{"compound": "Fr₂Rb₃IO₆", "space_group": "C2/m, #12", "method": "HSE", "theoretical least direct gap [eV]": 3.10, "theoretical band gap with spin-orbit coupling [eV]": 3.09, "theoretical least direct gap with spin-orbit coupling [eV]": 3.10}
{"compound": "Rb₃TeF₈", "space_group": "I4̄2m, #121", "method": "HSE", "theoretical least direct gap [eV]": 1.50, "theoretical band gap with spin-orbit coupling [eV]": 1.40}
{"compound": "C₁₆H₃₂CuN₁₄O₆", "space_group": "P1̄, #2", "method": "HSE", "theoretical least direct gap [eV]": 4.17}
{"compound": "PbCoOsO₆", "space_group": "P312, #149", "method": "HSE", "theoretical least direct gap [eV]": 0.88}
{"compound": "Ni₃MoO₄(TeO₃)₂", "space_group": "P2₁2₁2₁, #19", "method": "HSE", "theoretical least direct gap [eV]": 4.01, "theoretical band gap with spin-orbit coupling [eV]": 3.98}
{"compound": "C₂H₆ClNO₄S₂", "space_group": "P2₁/c, #14", "method": "HSE", "theoretical least direct gap [eV]": 5.41, "theoretical band gap with spin-orbit coupling [eV]": 5.41}
{"compound": "ScTa(PO₄)₂(SO₄)", "space_group": "Cc, #9", "method": "HSE", "theoretical least direct gap [eV]": 4.93, "theoretical band gap with spin-orbit coupling [eV]": 4.88, "theoretical least direct gap with spin-orbit coupling [eV]": 4.88}
{"compound": "C₁₂H₁₁Br₂NO₂", "space_group": "P1̄, #2", "method": "HSE", "theoretical least direct gap [eV]": 2.86, "theoretical band gap with spin-orbit coupling [eV]": 2.86}
{"compound": "Na2Cu2PoO6", "space_group": "C2/m", "method": "HSE", "theoretical least direct gap [eV]": 2.42}
{"compound": "CsInTe2", "space_group": "C2/c", "expt.": "CsInTe2 (I4/mcm): band gap = 2.16 eV", "method": "HSE", "theoretical least direct gap [eV]": 2.31, "theoretical band gap with spin-orbit coupling [eV]": 2.03, "theoretical least direct gap with spin-orbit coupling [eV]": 2.03}
{"compound": "C11H16O2S5", "space_group": "P21", "method": "HSE", "theoretical least direct gap [eV]": 3.21, "theoretical band gap with spin-orbit coupling [eV]": 3.21}
{"compound": "Sr3FeN3", "space_group": "Cmcm", "method": "HSE", "theoretical least direct gap [eV]": 1.36}